First-principles data

[LDA] Cu1 Se6 Y3 (P-1, triclinic), uniaxial strain ε = +1% along [001]: electronic density of states near the Fermi level (within about 0.2 eV) = 0.235 states/eV per atom, strain energy per atom = 0.455 meV per atom, applied uniaxial stress (σ > 0 for tension) = 0.556 GPa
[PBEsol] CaIn2SiO6 (Cc) (remark: doubtful): directionally averaged hole effective mass (harmonic mean) = 2.468 mₑ
[HSE06] Ag1 F6 Pt1 Rb1 (P312, trigonal): computed E_gap = 4.07 eV
[r²SCAN] CsInBiH (P3m1): median optical transition energy E_med = 2.491 eV
[LDA] CrMnPt6 (P4/mmm) (remark: doubtful: it includes the strain energy of another functional's geometry): formation energy = -0.19 eV atom⁻¹
[LDA] Mg1 Pb1 S1 Se1 (R3m, rhombohedral): conduction-band effective mass = 0.27 mₑ
[PET-OMat-S (machine-learned potential)] Ba2SrPbTe4 (P2/m): cell volume per atom = 40.6 Å³/atom
[PET-OMat-S (machine-learned potential)] Co1 Cu2 Mn1 Te4 (P-42m, tetragonal): Hill shear modulus = 13.66 GPa, Hill Young's modulus EH = 33.35 GPa, highest Γ-point phonon frequency of the simulation cell = 240.4 cm-1, ν_VRH = 0.221, vL (polycrystal) = 2.443 km/s, transverse acoustic velocity vT in polycrystalline form = 1.462 km/s
[LDA] Al3 Cr1 (I4/mmm, tetragonal): electronic density of states near the Fermi level (within about 0.4 eV) = 0.478 states/eV per atom, largest on-site spin moment = 1.517 μ_B, MCA energy (positive for easy-axis anisotropy) = -0.004 meV per atom, Ku = -0.045 MJ/m³, orbital magnetic moment of the most magnetic element = -0.011 μ_B
[HSE06] Au1 C2 Rb1 (P4_2/mmc, tetragonal): cell volume per atom = 28.1 Å³/atom
[r²SCAN] Cr3 W2 (C2/m, monoclinic): formation energy = 0.25 eV atom⁻¹
[r2SCAN+D3(BJ)] Nb2 Pt1 S10 Sn2 (P-3m1, trigonal), pressure: 6 GPa: electronic density of states near the Fermi level (within about 0.4 eV) = 0.252 states/eV per atom